compound	symmetry	system	theory	remark	substitution energy [eV]
Cd8S3Se5	P3m1	Br substituting for Se (site 2 of 5), 1 in 15	HSE06	doubtful: it includes the strain energy of another functional's geometry	0.89